formula; method; energy per unit interface area [J m-2]
ZnS(110) covered by RuO2; DFT (r2SCAN); 0.12
AlN(0001) covered by ZrCu5; DFT (r2SCAN); 1.73
GaAs(110) covered by MoPt2Si3; DFT (r2SCAN); 0.97
3C-SiC(001) covered by Ni3Ge; DFT (r2SCAN); 1.47
Si(110) covered by Ti5Si3, with Zr segregation; DFT (r2SCAN); 0.10
Sc3Si5 on InAs(110); DFT (r2SCAN); -0.07
TaPd2 on GaAs(001); DFT (r2SCAN); 0.81
Hf2Pd on AlP(110); DFT (r2SCAN); 0.39
ZnO(0001) covered by Pt2Te3; DFT (r2SCAN); 1.13
Cd2SeTe(001) covered by ZrB2; DFT (r2SCAN); 1.21
Pt2Si on Si(111), with segregated Pd; DFT (r2SCAN); 0.14
VIr on β-Ga2O3(010); DFT (r2SCAN); 1.79
AlGaN2(000-1) covered by NbH2; DFT (r2SCAN); -0.32
SiGe(110) covered by NiGa; DFT (r2SCAN); 0.62
Ta2Si on InAlP2(001); DFT (r2SCAN); 1.03
GaN(10-10) covered by Cr3Ge; DFT (r2SCAN); 2.11